Formula	System	Theory	Remark	Result
(111) face of bare copper	ordered monolayer of the thiol C10H5F17S (R-SH → RS* + ½ H2, R = 1H,1H,2H,2H-perfluorodecyl), 3.64 molecules per square nanometre, with 2 in the computational cell	rev-vdW-DF2	not checked against measurements; without the metal adatoms that real thiolates bind	per-molecule reaction energy ΔE_r (from the uncoated surface and gaseous reactant, ΔE_r < 0 favorable) -1.77 eV; ΔE_rxn per unit area (vs uncoated surface + gas, negative if exothermic) -6.5 eV/nm²
pristine (0001) face of the α polymorph of Al₂O₃	ordered monolayer of the thiol C6HF5S (R-SH → RS* + H*, R = pentafluorophenyl, H* on a surface anion), 2.04 molecules per square nanometre, with 2 in the computational cell	rev-vdW-DF2	not checked against measurements; a surface atom has sunk, which raises the work function, and another form may be as low	per-molecule reaction energy ΔE_r (from the uncoated surface and gaseous reactant, ΔE_r < 0 favorable) -2.13 eV; ΔE_rxn per unit area (vs uncoated surface + gas, negative if exothermic) -4.4 eV/nm²
bare monoclinic HfO₂(001) substrate	ordered monolayer of the phosphonic acid C6H7O3P (R-PO(OH)2 → RPO3H* + H*, R = phenyl, H* on a surface anion), 2.53 molecules per square nanometre, with 2 in the computational cell	BEEF-vdW on rev-vdW-DF2 geometries	not checked against measurements; protons moved, so the layer isn't quite the equation's product; includes a rearrangement of the surface	per-molecule reaction energy ΔE_r (from the uncoated surface and gaseous reactant, ΔE_r < 0 favorable) -3.09 eV